First-principles data

compound & space group & case & method & mean atomic volume [Å3/atom] \\
\hline
Rh$_3$PtCu$_4$ intermetallic & P2/m, #10 & under an applied pressure of 8 GPa & DFT (r2SCAN) & 12.5 \\